Simulation summary

HfO<sub>2</sub>(001) (monoclinic, aminated, 3.8 bridging NH<sub>2</sub> + 3.8 bridging OH per nm²), surface Hf atom (bonded to 5 O and N, and to F of the adsorbate; 1.1 Å below the adsorbate-free surface's top heavy atom; one of 2 alike) beside reacted hexafluorobutadiene (split into C4F5 (on O) and F (on Hf)), coverage 0.95 per nm² by r2SCAN ΔSCF on r2SCAN+rVV10 geometries (remark: its lab check passed, but had no case like this; the surface is metastable, as it has a lower form; its calibration, in a metal, may not carry over; other products may be lower; less sure for a transition metal in a compound) → Hf 4f7/2 BE (vs. E<sub>vac</sub> of the adsorbate-free surface, one-point calibration to experiment) 20.60 eV
silanol-terminated SiO<sub>2</sub> (α-cristobalite, (101) face) with 4.9 single ≡Si–OH sites per nm², O atom (in C2H6O2Sb; bonded to C and Sb; accepting an H bond from O) of the adsorbed product of the step O-Sb(OEt)2* + H2O → O-Sb(OH)(OEt)* + EtOH (earlier: Sb(OEt)3 binds at O-H and loses OEt as EtOH), coverage 0.61 per nm² by PBEsol ΔSCF on r2SCAN+rVV10 geometries (remark: its lab check passed, but had no case like this; the product may have lower forms; less sure, as electrons probably drifted into a level that the hole pulls down) → O 1s BE (vs. E<sub>vac</sub> of the adsorbate-free surface, one-point calibration to experiment) 537.78 eV, binding energy offset of the oxygen 1s photoemission peak from the substrate's own peak -0.16 eV